Computed values

* CeHgBr₆ in P3̄1m: r2SCAN+rVV10 mean Bader charge (Ce) 2.03 e, mean Bader charge (Hg) 0.72 e, mean Bader charge (Br) -0.46 e
* Ag3CuIn4Te8 in P-4: r2SCAN+rVV10 mean Bader charge (Ag) 0.13 e, mean Bader charge (Cu) 0.24 e, mean Bader charge (In) 0.82 e, mean Bader charge (Te) -0.49 e
* Mg8B5N10I in Imma: r2SCAN mean Bader charge (Mg) 1.72 e, mean Bader charge (B) 2.20 e, mean Bader charge (N) -2.39 e, mean Bader charge (I) -0.84 e
* C₁₇H₁₈ClNO in P1̄: r2SCAN+rVV10 mean Bader charge (C) 0.12 e, mean Bader charge (H) 0.04 e, mean Bader charge (O) -1.23 e, mean Bader charge (N) -1.35 e, mean Bader charge (Cl) -0.25 e
* Y₃Rh₂Cu in P4/mmm: r2SCAN mean Bader charge (Y) 1.59 e, mean Bader charge (Rh) -1.71 e, mean Bader charge (Cu) -1.33 e
* SnSb3 in Pmm2: r2SCAN+rVV10 mean Bader charge (Sn) 0.34 e, mean Bader charge (Sb) -0.11 e
* La4Rh2Ir in Fdd2: r2SCAN mean Bader charge (La) 1.25 e, mean Bader charge (Rh) -1.64 e, mean Bader charge (Ir) -1.71 e
* Ba₃CoRu₂O₉ in Cmcm: r2SCAN+U mean Bader charge (Ba) 1.62 e, mean Bader charge (Co) 1.48 e, mean Bader charge (Ru) 2.01 e, mean Bader charge (O) -1.15 e
* Pd4Au3 in C2/m: r2SCAN mean Bader charge (Pd) 0.04 e, mean Bader charge (Au) -0.06 e
* NaAg₂CuCl₆ in P1: r2SCAN+U mean Bader charge (Na) 0.89 e, mean Bader charge (Ag) 0.75 e, mean Bader charge (Cu) 1.02 e, mean Bader charge (Cl) -0.57 e
* MgV₄Sb₂(PO₄)₆ in C2: r2SCAN+U mean Bader charge (Mg) 1.78 e, mean Bader charge (V) 1.85 e, mean Bader charge (Sb) 2.07 e, mean Bader charge (P) 3.88 e, mean Bader charge (O) -1.53 e
* Ca₃MgZn₃ in P2₁/m: r2SCAN mean Bader charge (Ca) 1.21 e, mean Bader charge (Mg) 1.20 e, mean Bader charge (Zn) -1.61 e
* KTlCeBr6 in P42nm: r2SCAN+rVV10 mean Bader charge (K) 0.85 e, mean Bader charge (Tl) 0.73 e, mean Bader charge (Ce) 2.06 e, mean Bader charge (Br) -0.61 e
* MnCr2TaO8 in Cmmm: r2SCAN+U mean Bader charge (Mn) 2.03 e, mean Bader charge (Cr) 2.02 e, mean Bader charge (Ta) 3.06 e, mean Bader charge (O) -1.14 e
* PtAu₂Zn₇ in P3m1: r2SCAN mean Bader charge (Pt) -1.22 e, mean Bader charge (Au) -0.98 e, mean Bader charge (Zn) 0.45 e
* Au₄InSb₂ in P1̄: r2SCAN mean Bader charge (Au) -0.45 e, mean Bader charge (In) 0.77 e, mean Bader charge (Sb) 0.52 e